Computed values

compound & system & functional & remark & transition level above valence band of amorphous Si3N4 (0/-1) [eV] \\
\hline
Si dangling bond (backed by three N) with P in place of the Si near the interface of SiO2 on Si3N4 (model 2) & 2.3 Å from interface 1 on the amorphous Si₃N₄ side & DFT-r2SCAN & one site in one model; a metastable level in HSE06; the glass itself may hold the carrier; its depth differs with its charge; the same calculation in HSE06 missed its lab check & 2.66 \\